Simulation summary

[LAK on r2SCAN geometries] InGaZnO4 (amorphous, quench rate = 270 K/ps), Ga atom (bonded to 4 O; 3.93 Å from the defect) at interstitial H (charge +1; as a hydroxyl; nearest metals Zn at 2.3 Å, Zn at 2.4 Å, Ga at 2.5 Å, Ga at 2.8 Å and In at 3.2 Å) (remark: such values missed their lab check; a learned potential made the glass): quadrupole coupling C_Q of ⁷¹Ga = -21.6 MHz